Calculated properties

compound  system  method  remark  average phonon-defect relaxation rate 1/τ at 1 THz, force-constant change only [ns⁻¹]  average phonon-defect relaxation rate 1/τ at 1.5 THz, force-constant change only [ns⁻¹]  average phonon-defect relaxation rate 1/τ at 2 THz, force-constant change only [ns⁻¹]  average phonon-defect relaxation rate 1/τ at 3 THz, force-constant change only [ns⁻¹]  average phonon-defect relaxation rate 1/τ at 4 THz, force-constant change only [ns⁻¹]  average phonon-defect relaxation rate 1/τ at 6 THz, force-constant change only [ns⁻¹]
c-Si  N_i, q = +1, n_def = 1 × 10²⁰ cm⁻³, no scattering by free carriers  r²SCAN + T-matrix and Boltzmann transport  this method missed its lab check on dopants that give free carriers; rough, as an atom is too loosely held to be harmonic  0.72  7.3  140  42  82  90